{"formula": "BaCaO2", "sg": "P4/mmm", "xc": "PET-OMAD-S (machine-learned potential)", "remark": "doubtful: the cell and its end members may not have kept one structure", "enthalpy of mixing ΔH_mix from the Fm-3m end members BaO and CaO [meV atom⁻¹]": 199.2}